Calculated properties

Within Stillinger-Weber (force field), zinc-blende CdSe is found to have a shear modulus (Hill average) of 31.25 GPa, a Young's modulus (Hill average) of 78.48 GPa and an energy relative to the wurtzite structure of 0.00 meV/atom. As measured, CdSe (F-43m) has a Young's modulus of 53 GPa (film, on GaSb (211)B substrate, nanoindentation). As measured, CdSe (P63mc) has a shear modulus of 15.3 GPa.

Co2AgCu (P-6m2) was studied in PBEsol, where its lattice constant a equals 2.579 Å, its lattice constant c equals 8.598 Å, its density equals 9.697 g/cm³ and its mean distance to the nearest neighbour equals 2.521 Å.

TeSe5 (C2, monoclinic) (under 1.5 GPa) was studied in PBE, where its lattice constant a equals 7.289 Å, its lattice constant b equals 4.161 Å, its lattice constant c equals 10.53 Å, its density equals 5.436 g/cm³, its mean distance to the nearest neighbour equals 2.476 Å and its shortest distance from Se to its first shell of neighbours equals 2.424 Å.

Within PBE+D3(BJ), PtTiS2Se2 (P3m1, trigonal) (cell parameters taken from ZrPtS2Se2) (remark: doubtful) is found to have a density of states within about 0.2 eV of the Fermi level of 0.325 states/eV per atom.

VMg7 (I4/mmm, tetragonal) ((110) biaxial strain, ε_∥ = +2.4%, ε_⊥ = 0) was studied in PET-OMat-S (machine-learned potential) (remark: doubtful), where its energy relative to the unstrained cell equals 6.949 meV/atom and its mean in-plane stress, positive in tension equals 1.834 GPa.

La2RuAlO6 (P4/mmm) (at 9 GPa) was studied in rev-vdW-DF2, where its density of states within about 0.2 eV of the Fermi level equals 0.346 states/eV per atom and its largest spin moment on one atom equals 0.001 μB.

Within PBEsol, Mo3Ni (Pm-3m) is found to have a density of 10.24 g/cm³, a mean distance to the nearest neighbour of 2.709 Å, a lattice constant a of 3.831 Å and a mean distance from the Mo site to its 12 nearest neighbours of 2.709 Å.

BiSbSTe2 (R3m, rhombohedral) was studied in SevenNet-0+D3(BJ) (machine-learned potential), where its shear modulus (Hill average) equals 11.47 GPa, its Young's modulus (Hill average) equals 31.81 GPa, its elastic constant C11 equals 65.27 GPa, its elastic constant C12 equals 37.93 GPa, its elastic constant C13 equals 38.89 GPa and its elastic constant C33 equals 60.11 GPa.

Within r2SCAN, SiSn (Pm-3m, cubic) (remark: doubtful) is found to have a density of states within about 0.2 eV of the Fermi level of 0.511 states/eV per atom.

hexagonal La2O3 (P-3m1) was studied in PBE+D3 (remark: doubtful: it includes the strain energy of another functional's geometry), where its formation energy equals -3.38 eV per atom. Experiment gives it a formation enthalpy of -1795 kJ/mol.

pyrite-type PdS2 was studied in PBE+D2, where its density of states within about 0.4 eV of the Fermi level equals 0.584 states/eV per atom.

ZrTi3Nb2N6 (P4/mmm) (+1.5% uniaxial strain along [100]) was studied in PBEsol, where its volume equals 10.3 Å³ per atom.